Computed values

Compound  Symmetry  Method  Result
BaPdZn6  P4/mmm  r²SCAN  average QTAIM charge of Ba 1.19 e; average QTAIM charge of Pd -0.78 e; average QTAIM charge of Zn -0.07 e
InAgMg3  Pm-3m, cubic  r²SCAN  average QTAIM charge of Mg 1.42 e; average QTAIM charge of Ag -2.26 e; average QTAIM charge of In -2.00 e
U2AsN2  P-3m1, trigonal  r²SCAN  average QTAIM charge of U 2.14 e; average QTAIM charge of As -1.22 e; average QTAIM charge of N -1.53 e
Sn4IrRh2  C2/m, monoclinic  r²SCAN  average QTAIM charge of Rh -0.75 e; average QTAIM charge of Ir -1.14 e; average QTAIM charge of Sn 0.66 e
K4ReN3  C2/c  r²SCAN  average QTAIM charge of K 0.79 e; average QTAIM charge of Re 1.30 e; average QTAIM charge of N -1.48 e
LuHO  F-43m, cubic  r²SCAN  average QTAIM charge of Lu 2.13 e; average QTAIM charge of O -1.43 e; average QTAIM charge of H -0.69 e
Ni2TiZr2  P4/mbm, tetragonal  r²SCAN  average QTAIM charge of Zr 1.30 e; average QTAIM charge of Ti 0.73 e; average QTAIM charge of Ni -1.66 e
AuAgCa  Imm2, orthorhombic  r²SCAN  average QTAIM charge of Ca 1.44 e; average QTAIM charge of Ag -0.45 e; average QTAIM charge of Au -0.98 e
Cu4O9As2  Pnma, orthorhombic  r2SCAN+U  average QTAIM charge of Cu 1.28 e; average QTAIM charge of As 2.85 e; average QTAIM charge of O -1.20 e
Sr2NbMoO6  C2/m  r2SCAN+U  average QTAIM charge of Sr 1.63 e; average QTAIM charge of Nb 2.82 e; average QTAIM charge of Mo 2.01 e; average QTAIM charge of O -1.35 e
AlIrCoY2  Imm2, orthorhombic  r²SCAN  average QTAIM charge of Y 1.59 e; average QTAIM charge of Co -1.32 e; average QTAIM charge of Ir -2.64 e; average QTAIM charge of Al 0.77 e
MoSc3  Pnma, orthorhombic  r²SCAN  average QTAIM charge of Sc 1.17 e; average QTAIM charge of Mo -3.50 e
Y2Cl3  C2/m, monoclinic  r2SCAN+rVV10  average QTAIM charge of Cl -0.80 e
Sn6Mn6Pr  Immm, orthorhombic  r²SCAN  average QTAIM charge of Pr 1.34 e; average QTAIM charge of Mn 0.31 e; average QTAIM charge of Sn -0.53 e
Ce3NaRb4Se8  R-3m, rhombohedral  r2SCAN+rVV10  average QTAIM charge of Rb 0.79 e; average QTAIM charge of Na 0.86 e; average QTAIM charge of Ce 1.87 e; average QTAIM charge of Se -1.20 e
ScYLa2Sb4  P2/m, monoclinic  r2SCAN+rVV10  average QTAIM charge of La 1.57 e; average QTAIM charge of Y 1.72 e; average QTAIM charge of Sc 1.61 e; average QTAIM charge of Sb -1.62 e
PtCu2Zn5  I4/mmm  r²SCAN  average QTAIM charge of Pt -1.08 e; average QTAIM charge of Cu -0.17 e; average QTAIM charge of Zn 0.28 e
Ti3Mn2Cu  P4/mmm  r²SCAN  average QTAIM charge of Ti 1.10 e; average QTAIM charge of Mn -1.05 e; average QTAIM charge of Cu -1.21 e
SnCuSb2  I-42d, tetragonal  r2SCAN+rVV10  average QTAIM charge of Cu -0.06 e; average QTAIM charge of Sn 0.31 e; average QTAIM charge of Sb -0.12 e
Mn3V2Ta  P4/mmm, tetragonal  r²SCAN  average QTAIM charge of Ta 0.31 e; average QTAIM charge of V 0.58 e; average QTAIM charge of Mn -0.49 e
Zn3Au5Ag2  C2/c, monoclinic  r²SCAN  average QTAIM charge of Ag 0.15 e; average QTAIM charge of Au -0.41 e; average QTAIM charge of Zn 0.58 e
GaAgMgCa  F-43m, cubic  r²SCAN  average QTAIM charge of Ca 1.30 e; average QTAIM charge of Mg 1.46 e; average QTAIM charge of Ag -1.28 e; average QTAIM charge of Ga -1.48 e
NbTl3Se4  I-43m, cubic  r2SCAN+rVV10  average QTAIM charge of Tl 0.56 e; average QTAIM charge of Nb 1.67 e; average QTAIM charge of Se -0.84 e
LaMg4In2  P42/mnm  r²SCAN  average QTAIM charge of La 1.38 e; average QTAIM charge of Mg 1.14 e; average QTAIM charge of In -2.97 e